| formula | symmetry | system | theory | result |
|---|---|---|---|---|
| HfY3As4 | Cmmm, orthorhombic | (010) surface, Y2As-terminated, with As beneath | DFT (r2SCAN) | vacuum work function 3.26 eV |
| Ba2MnV2O8(OH) | P21/m | (10-1) surface, ending in 2 O (out of BaO2) over Ba (out of BaO2) and 2 V | r²SCAN+U | E_surf 0.71 J m⁻² |
| calcium pyrovanadate | C2/m, monoclinic | Ni atom occupying a vanadium lattice site (Ni_{V}) | r²SCAN with HSE06 band edges | zero-phonon line for hole capture in charge state -2 2.60 eV; reorganisation energy λ for hole capture by a centre of charge -2 0.71 eV; mean phonon energy of the q → q + 1 hole-capture transition with q = -2 57 meV; classical barrier for nonradiative hole capture in charge state -2 1.25 eV; free-to-bound emission peak (radiative hole capture, initial q = -2) 1.89 eV; 300 K emission peak width (FWHM) for capture of a VBM hole by the -2 charge state 0.53 eV |
| SrZnNiP2O8 | P-1, triclinic | (01-1) surface, terminated by 2 O, with O beneath | r²SCAN+U | displacement of surface oxygen atoms away from the middle of the slab -0.11 Å |
| Rh3P2 | P-4m2, tetragonal | (100) surface, terminated by half a plane of RhP, with Rh2P beneath | DFT (r2SCAN) | average surface stress (fxx + fyy)/2 (positive in tension) 0.6 N/m |
| Sm3Si2O6Cl5 | C2/m, monoclinic | neutral O vacancy defect (Vac_{O}), 4i site at (0.05, 0, 0.19), O-rich conditions | DFT (r2SCAN) | unrelaxed defect formation energy 6.57 eV; change in net magnetisation with 4f moments omitted 0.0 μB |
| BiSbS3 | Pnma | (103) surface, ending in S over S, S, BiSb (out of BiSbS) and BiSbS, from the bulk band edges | r²SCAN+rVV10 | electron affinity χ 4.11 eV |
| Ir3RhNb4 | Pmmm, orthorhombic | (112) surface, Ir3RhNb4-terminated, with Ir3RhNb4 beneath | DFT (r2SCAN) | displacement of surface iridium atoms away from the middle of the slab -0.18 Å; displacement of surface niobium atoms away from the middle of the slab 0.08 Å; displacement of surface rhodium atoms away from the middle of the slab -0.13 Å |